Calculated properties

Compound & Space group & Case & Functional & Remark & Result \\
\hline
bare TiN(100) & - & I atom (bonded to Ti of the surface) of the adsorbed product of the step SiH2I2 → SiH2I* + I*, coverage 0.86 per nm² & r²SCAN on r²SCAN+rVV10 geometries & the program warned about the relaxation's electronic state; the product may have lower forms & net Bader charge of the iodine atom in the ground state -0.63 e; net Bader charge of the core-ionized iodine atom, core-hole charge included 0.00 e; increase in the adsorbate's Bader electron population with the core hole (an overestimate of the charge transfer) 0.46 \\
tetragonal dititanium nitride (Ti$_2$N) & P4$_2$/mnm & I$_{\mathrm{i}}$ center, most stable site, I next to 8 Ti and 3 N, host Ti/N displaced off the lattice sites & r²SCAN & - & QTAIM atomic charge q(I) -0.97 e; V$_{Bader}$(I) 23.5 Å³ \\
bare Rh(111) & - & I atom (bonded to Ti, and to 3 Rh of the surface; one of 3 alike) of intact adsorbed TiI4, coverage 1.01 per nm² & r²SCAN on r²SCAN+rVV10 geometries & partly dissociated, with a bond stretched by over 18%; at best metastable, as a reacted form is lower & net Bader charge of the iodine atom in the ground state -0.25 e; net Bader charge of the core-ionized iodine atom, core-hole charge included 0.01 e; increase in the adsorbate's Bader electron population with the core hole (an overestimate of the charge transfer) 0.84; difference between the highest and lowest initial-state I 3d5/2 shifts of like atoms 0.25 eV \\